Simulation summary

Task: estimate the r²SCAN result for Cs2RbYF6 in Fm-3m.
Answer: electron effective mass m_n* (density of states) 0.48 mₑ, effective density of states at the conduction band edge at 300 K 8.4e+18 cm⁻³, splitting between the lowest and second-lowest conduction bands 1.19 eV, hole effective mass 3.8 mₑ, hole density-of-states effective mass 37 mₑ and effective density of states in the valence band at 300 K 5.6e+21 cm⁻³

Q: What does r2SCAN+rVV10 give for AgCr₄InTe₈ in F-43m, #216?
A: The distance between the nearest chromium and tellurium atoms is 2.71 angstrom, the distance between the nearest silver and tellurium atoms is 2.75 angstrom and the distance between the nearest indium and tellurium atoms is 2.79 angstrom.